Task: estimate the vdW-DF result for the Ta2O5 (010) surface (space group Pmmn, #59) (19.5 Å thin film) (remark: doubtful: it includes the strain energy of another functional's geometry).
Answer: surface formation energy 0.62 J/m2

Task: estimate the r2SCAN+D3(BJ) result for the (10-10) surface of HgS (space group P63mc) (7.4 Å film) (remark: doubtful: it includes the strain energy of another functional's geometry).
Answer: surface formation energy 0.37 J/m2

Q: What does PET-OMat-S (machine-learned potential) give for the MgPb (001) surface (space group C2/m, #12) (10.7 Å thin film)?
A: The surface formation energy is 0.33 J/m2.

Q: What does SevenNet-0+D3(BJ) (machine-learned potential) give for the Ti2SO (010) surface (space group Imm2, #44) (6.1 Å thin film)?
A: The surface formation energy is 1.71 J/m2.

Q: What does PBEsol give for the PbSiGe2 (11-20) surface (space group R3m, #160) (6.3 Å thin film)?
A: The surface formation energy is 0.65 J/m2.

Task: estimate the LAK result for the (11-20) surface of Pb2SeTe (space group R-3m) (9.0 Å film) (remark: doubtful: it includes the strain energy of another functional's geometry).
Answer: surface formation energy 0.22 J/m2

Q: What does PBEsol give for the IrCo6 (10-11) surface (space group R-3, #148) (4.2 Å thin film)?
A: The surface formation energy is 2.91 J/m2.

Q: What does r2SCAN+rVV10 give for the CoPtSi4 (11-20) surface (space group R-3m, #166) (5.8 Å thin film)?
A: The surface formation energy is 1.77 J/m2.

Q: What does PBE give for the Pt (111) surface (11.5 Å thin film)?
A: The surface formation energy is 1.50 J/m2.
In the lab, Pt (Fm-3m) shows a mean surface energy of 2.28 J/m² (at the melting point).

Task: estimate the WC result for the (0001) surface plane of low quartz (SiO2) (9.1 Å thin film) (remark: doubtful: it includes the strain energy of another functional's geometry).
Answer: surface formation energy 2.33 J/m2
Measurements on SiO2 (quartz, P3121) find a mean surface energy of 0.78 J/m² (powder).

Q: What does PET-OMat-S (machine-learned potential) give for the VCoNiSi3 (11-20) surface (space group R3m, #160) (3.8 Å thin film)?
A: The surface formation energy is 1.88 J/m2.

Q: What does PET-OMAD-S (machine-learned potential) give for the WRuO4 (100) surface (space group Cmmm, #65) (10.2 Å thin film)?
A: The surface formation energy is 1.64 J/m2.

Q: What does EAM (force field) give for the Ti2Mo3 (100) surface (space group C2/m, #12) (19.0 Å thin film)?
A: The surface formation energy is 1.69 J/m2.

Task: estimate the PET-MAD-S 1.6 (machine-learned potential) result for the (010) surface of CdZn3S4 (space group Amm2) (4.7 Å film).
Answer: surface formation energy 1.60 J/m2

Task: estimate the LDA result for the ZnSnAs2 (11-20) surface (space group P3m1, #156) (6.3 Å thin film).
Answer: surface formation energy 0.68 J/m2

Task: estimate the PBE result for the (11-20) surface of wurtzite InN (space group P63mc) (9.0 Å film).
Answer: surface formation energy 1.26 J/m2